formula; symmetry; system; method; result
Ag2TlAsS4; I222; (010) surface, 16.9 Å film; DFT (r2SCAN); E_surf 0.2 J m-2
triclinic LaCoN₃; No. 2; neutral V_N (4-fold site), relative to the pure elements, supercell of 30 atoms; DFT (r2SCAN); defect formation enthalpy ΔH_f 1.5 eV